Calculated properties

Compound, Space group, Method, Result
SnC2O4, C2/c, "an optimally tuned hybrid (PBE-based, with a spin-orbit correction)", computed lowest direct band gap minus fundamental band gap from the optimally tuned hybrid 0.05 eV
Cs3P7, P41, "an optimally tuned hybrid (PBE-based, with a spin-orbit correction)", computed lowest direct band gap minus fundamental band gap from the optimally tuned hybrid 0.04 eV
MgZn4O5, P3m1, "an optimally tuned hybrid (PBE-based, with a spin-orbit correction)", computed lowest direct band gap minus fundamental band gap from the optimally tuned hybrid 0.00 eV
monoclinic ScOF, -, an optimally tuned hybrid (PBE-based), computed lowest direct band gap minus fundamental band gap from the optimally tuned hybrid 0.14 eV; short-range HFX fraction αSR (tuned) 26.9 %; Wannier spread Ω of the orbital used for tuning 1.09 Å²
C5A3 (Ca5Al6O14), -, an optimally tuned hybrid (PBE-based), computed lowest direct band gap minus fundamental band gap from the optimally tuned hybrid 0.01 eV; short-range HFX fraction αSR (tuned) 33.4 %; Wannier spread Ω of the orbital used for tuning 1.03 Å²
Cu2GaAlS4, I-4, "an optimally tuned hybrid (PBE-based, with a spin-orbit correction)", computed lowest direct band gap minus fundamental band gap from the optimally tuned hybrid 0.00 eV
SrCu2O2, I41/amd, "an optimally tuned hybrid (PBE-based, with a spin-orbit correction)", computed lowest direct band gap minus fundamental band gap from the optimally tuned hybrid 0.00 eV
AgIn2AsS2, Cm, "an optimally tuned hybrid (PBE-based, with a spin-orbit correction)", computed lowest direct band gap minus fundamental band gap from the optimally tuned hybrid 0.00 eV
CaZrGeO5, P-1, "an optimally tuned hybrid (PBE-based, with a spin-orbit correction)", computed lowest direct band gap minus fundamental band gap from the optimally tuned hybrid 0.00 eV
HfZrO4, P21/c, "an optimally tuned hybrid (PBE-based, with a spin-orbit correction)", computed lowest direct band gap minus fundamental band gap from the optimally tuned hybrid 0.00 eV
Tl2MgSnTe4, I-42m, "an optimally tuned hybrid (PBE-based, with a spin-orbit correction)", computed lowest direct band gap minus fundamental band gap from the optimally tuned hybrid 0.02 eV
chalcopyrite ZnSiAs2, -, "an optimally tuned hybrid (PBE-based, with a spin-orbit correction)", computed lowest direct band gap minus fundamental band gap from the optimally tuned hybrid 0.00 eV
Ag2GaBSe4, I-4, "an optimally tuned hybrid (PBE-based, with a spin-orbit correction)", computed lowest direct band gap minus fundamental band gap from the optimally tuned hybrid 0.01 eV
HgIn2O4, Fd-3m, "an optimally tuned hybrid (PBE-based, with a spin-orbit correction)", computed lowest direct band gap minus fundamental band gap from the optimally tuned hybrid 0.08 eV
SrAuO2, C2/m, "an optimally tuned hybrid (PBE-based, with a spin-orbit correction)", computed lowest direct band gap minus fundamental band gap from the optimally tuned hybrid 0.01 eV
LiMgAlF6, P321, an optimally tuned hybrid (PBE-based), computed lowest direct band gap minus fundamental band gap from the optimally tuned hybrid 0.00 eV; short-range HFX fraction αSR (tuned) 48.0 %; Wannier spread Ω of the orbital used for tuning 0.53 Å²